DFT results

hybrid DFT (HSE06) run on intermetallic Ni7Al in I4/mmm, (1 0 0) surface plane, 3.5 Å film (remark: doubtful: it includes the strain energy of another functional's geometry) finished: surface energy per unit area = 1.7 J/m^2
MACE-MPA-0 (machine-learned potential) run on intermetallic Co2AgNi6Cu6 in Fmm2 finished: compression modulus = 158 GPa
rVV10 run on Br7I5Pb4Sr2 in Pm finished: excess enthalpy over a mechanical mixture of R-3m SrPb2Br6 and R-3m SrPb2I6 = 7.495 meV atom⁻¹
r2SCAN+D3(BJ)-ATM+SOC run on intermetallic Ag3Cu4 in Cm, (0 1 0) surface plane, 6.9 Å film finished: electronic DOS in a window of about ±0.2 eV centered on the Fermi energy = 0.302 states/eV per atom
DFT (r2SCAN) run on HfTaGaC in P-3m1, In substituting for Ga, 1 in 8 finished: electronic DOS in a window of about ±0.4 eV centered on the Fermi energy = 0.302 states/eV per atom
hybrid DFT (HSE06) run on intermetallic LuZn2 in Imma, (1 1 0) surface plane, 7.3 Å film finished: computed VBM–CBM gap = 0.0 eV
OFR2 run on tr6-calcium disilicide, Sc_Ca defect, 1 in 8 (remark: doubtful: it includes the strain energy of another functional's geometry) finished: substitution energy = 0.4 eV
DFT (LDA) run on Li2TaO3 (lithium tantalum oxide) in C2/m, (0 1 0) surface plane, 4.4 Å film finished: E_vac − E_VBM = 4.7 eV
DFT (LDA) run on Mg3ScAlSiO8 in Cm finished: computed VBM–CBM gap = 3.2 eV
SOGGA run on SnAl4O7 in Pmn21 finished: computed widest gap in the density of states around EF = 3.370 eV, computed energy of the lowest unoccupied state relative to the highest occupied state = 3.370 eV
DFT (r2SCAN) run on Y3CoTe (yttrium cobalt telluride) in P2_1/m, (0 1 0) surface plane, 11.6 Å film finished: electronic DOS in a window of about ±0.2 eV centered on the Fermi energy = 0.748 states/eV per atom
WC+SOC run on rock-salt gallium(III) phosphide finished: electronic DOS in a window of about ±0.4 eV centered on the Fermi energy = 0.454 states/eV per atom
DFT (r2SCAN) run on IrRhIn2 in P4/mmm, neutral Rh vacancy, 32-atom cell, from the pure elements finished: E_form = 0.5 eV
DFT (r2SCAN) run on Ba3CaSe4 in P4/mmm, neutral Se vacancy (next to 2 Ba and 4 Ca), 32-atom cell, from the pure elements finished: E_form = 4.8 eV
MACE-MPA-0 (machine-learned potential) run on YCuMnGe2 in I-4m2, neutral Ge vacancy, 25-atom cell, from the pure elements finished: E_form = 1.8 eV
hybrid DFT (HSE06) run on Zr2VCo2Cu in C2/m finished: electronic DOS in a window of about ±0.4 eV centered on the Fermi energy = 0.657 states/eV per atom, polycrystalline shear modulus in the Voigt-Reuss-Hill approximation = 68.51 GPa, E_VRH = 180.9 GPa, highest Γ-point phonon frequency of the simulation cell = 302.1 1/cm, excess enthalpy over a mechanical mixture of R-3m Zr2VCo3 and R-3m Zr2VCu3 = 91.83 meV atom⁻¹, ν_VRH = 0.320
DFT (r2SCAN) run on Ca2Ni3P4 (calcium nickel phosphide) in P-4m2, neutral Ni_P defect (5-fold site), 36-atom cell, from the pure elements finished: E_form = 2.2 eV
HISS run on iridium dioxide in Pa-3, Br_O defect, 6.25% Br finished: electronic DOS in a window of about ±0.4 eV centered on the Fermi energy = 0.291 states/eV per atom
DFT (r2SCAN) run on AgInSe2 in R-3m, Zn substituting for In, 14.3% Zn finished: electronic DOS in a window of about ±0.4 eV centered on the Fermi energy = 0.357 states/eV per atom
AM05 run on cubic AlPt3, Ga_Pt defect, 1 in 24 (remark: doubtful: it includes the strain energy of another functional's geometry) finished: substitution energy = -0.8 eV
DFT (LDA) run on CuSn2GaO4 in C2/m, (100) surface, 5.6 Å film finished: computed direct band gap = 2.321 eV
hybrid DFT (HSE06) run on TiTaMoAl in P4mm, Nb substituting for Ta, 1 in 8 (remark: doubtful: it includes the strain energy of another functional's geometry) finished: substitution energy = 0.0 eV
DFT (r2SCAN) run on intermetallic MnFeCo2Ni4 in P4mm, Au_Ni defect (next to 4 Co, 4 Fe and 4 Ni), 1 in 16 finished: substitution energy = 0.7 eV
hybrid DFT (HSE06) run on VGa2O4 (vanadium gallium oxide) in Imma, neutral Va_Ga defect (4-fold site), 28-atom cell, from the pure elements (remark: doubtful: it includes the strain energy of another functional's geometry) finished: E_form = 1.3 eV
DFT (r2SCAN) run on TaTiNb4Ge4 (tantalum titanium niobium germanide) in P4/m finished: reflectivity R(λ = 589 nm) = 54.27 %, refractive index at a wavelength of 589 nm = 3.048, refractive index at a wavelength of 193 nm = 2.518, k (193 nm) = 2.472
hybrid DFT (HSE06) run on intermetallic PtNiCu3 in C2, Pd_Ni defect, 1 in 7 (remark: doubtful: it includes the strain energy of another functional's geometry) finished: substitution energy = -0.8 eV
MACE-MPA-0 (machine-learned potential) run on intermetallic TiNbCo8Cu2 in Cm, Zn_Cu defect (next to 12 Co, 3 Cu and 1 Nb), 1 in 6 finished: substitution energy = -0.5 eV
r2SCAN+SOC run on intermetallic Rh2In2Sn in P4/mbm, (1 0 0) surface plane, 3.5 Å film finished: vacuum work function = 4.2 eV
EAM (force field) run on MgZr3Co2 in P4/mmm finished: frequency of the lowest Γ-point optical mode (negative values denote imaginary frequencies) = 83.00 1/cm
DFT-PBEsol run on intermetallic MnRuIrGa in R3m, neutral Ru_Ga defect, 32-atom cell finished: electronic DOS in a window of about ±0.4 eV centered on the Fermi energy = 0.650 states/eV per atom, spin polarization near the Fermi level = -1.41 %, cell spin magnetic moment = 1.496 μ_B, maximum site-projected spin moment = 3.061 μ_B
DFT-PBEsol run on Li3PrSb2 (lithium praseodymium antimonide) in P-3m1 finished: net spin moment = 0.3 μB per atom
DFT-PBEsol run on ScNi2Si (scandium nickel silicide) in P6_3/mmc, neutral Ni_Si defect, 32-atom cell, from the pure elements finished: E_form = 2.3 eV